Compound & Symmetry & Case & Method & Remark & Result \\
\hline
B2NSb & R3m & - & PBEsol & without LO-TO splitting & top zone-centre optical mode 1085 cm-1 \\
tetragonal Rb$_4$SSe & P4/mmm & - & r²SCAN & without LO-TO splitting & top zone-centre optical mode 159 cm-1 \\
tetragonal IrNiSn$_4$ & P4/mmm & - & PBEsol+DMFT & - & max. long-lived d moment (PM state) 0.027 Bohr magnetons; largest instantaneous d-shell magnetic moment 0.955 Bohr magnetons; quasiparticle mass enhancement 1/Z 1.055 \\
TlAsF6 & R-3 & - & BEEF-vdW & - & mean atomic volume 17.3 Å3/atom \\
orthorhombic AsBi$_2$Sb$_5$Ti$_4$ & Amm2 & +1.2% equibiaxial strain in (010) & HSE06 & - & mean atomic volume 21.6 Å3/atom \\
trigonal Cu$_2$Pt & P$\bar{3}$m1 & - & r2SCAN+rVV10+SOC & - & mean atomic volume 12.8 Å3/atom \\
ZrSi2C3 & Imm2 & - & LAK & - & calculated lowest direct band-gap energy E$_{dir}$ 0.870 eV \\
ZrPd3Au2 & Cmmm & +1% biaxial strain in the (001) plane & LAK & - & DOS within ~0.2 eV of E$_F$ 0.317 states/eV per atom \\